DFT results

According to vdW-DF, a neutral W monovacancy in WTaS₄ (P6̄m2) (24-atom cell) has a density of states within about 0.4 eV of the Fermi level of 0.638 states/eV per atom.
At the DFT-PBE level, the (001) surface of WTiO4 (P2/c) (4.9 Å film) shows a surface energy of 0.72 J/m2.
According to DFT-PBEsol, the (001) facet of nickel monosulfide (NiS) (Fm3̄m) (4.7 Å film) has a surface energy of 0.39 J/m2.
At the rigid-ion Morse (force field) level, the (100) surface of perovskite MgGeO3 (Pnma) (7.7 Å film) shows a surface energy of 1.89 J/m2.
According to DFT-PBEsol, the (100) surface of ZrGeTe (P4/nmm) (7.8 Å film) (remark: doubtful) has a work function of 4.32 eV.
In the lab, MoCo3 (P63/mmc) shows a = 5.13, c = 4.119 Å (κ, MgCd3 type). At the DFT-PBE level, D019 MoCo3 (P63/mmc) shows a lattice constant a of 5.103 Å, a lattice constant c of 4.084 Å, a density of 9.835 g/cm³, a mean distance to the nearest neighbour of 2.497 Å and a shortest distance between two atoms of 2.483 Å.
At the DFT-PBE level, the (100) facet of GaIn₂As₃ (I4̄m2) (8.4 Å film) shows an ionization potential of 4.84 eV.
At the HSE06@PBE level, AlInCdO₄ (R3m) shows a theoretical widest gap near the Fermi level of 2.577 eV and a theoretical gap between filled and empty levels of 2.577 eV.